First-principles data

At the r2SCAN+rVV10 level, C10H10CoN4O4 (P21/c) shows a mean Co Bader volume of 9.6 Å³, a mean C Bader volume of 8.1 Å³, a mean O Bader volume of 14.3 Å³, a mean N Bader volume of 11.5 Å³ and a mean H Bader volume of 5.0 Å³. At the r2SCAN+rVV10 level, Na2Au2UTe4 (C2/m) shows a mean Na Bader volume of 10.2 Å³, a mean Au Bader volume of 24.4 Å³, a mean U Bader volume of 21.9 Å³ and a mean Te Bader volume of 39.8 Å³. At the r²SCAN level, Ce3Ni2Ga2 (Pbcm) shows a mean Ce Bader volume of 22.6 Å³, a mean Ni Bader volume of 17.2 Å³ and a mean Ga Bader volume of 21.9 Å³. At the r2SCAN+rVV10 level, Np(HPO3)2 (P-3m1) shows a mean Np Bader volume of 16.8 Å³, a mean H Bader volume of 9.9 Å³, a mean P Bader volume of 3.6 Å³ and a mean O Bader volume of 17.4 Å³. At the r2SCAN+rVV10 level, Ba3La2PuTe6 (C2/m) shows a mean Ba Bader volume of 29.2 Å³, a mean La Bader volume of 25.0 Å³, a mean Pu Bader volume of 25.4 Å³ and a mean Te Bader volume of 47.7 Å³. At the r2SCAN+U level, Bi2MnTeO8 (C2/m) shows a mean Bi Bader volume of 16.3 Å³, a mean Mn Bader volume of 9.8 Å³, a mean Te Bader volume of 8.9 Å³ and a mean O Bader volume of 14.0 Å³. At the r²SCAN level, Co2RhPt9 (P4/mmm) shows a mean Co Bader volume of 9.7 Å³, a mean Rh Bader volume of 13.4 Å³ and a mean Pt Bader volume of 15.9 Å³. At the r²SCAN level, NiPd14Au (Amm2) shows a mean Ni Bader volume of 11.3 Å³, a mean Pd Bader volume of 15.1 Å³ and a mean Au Bader volume of 17.1 Å³.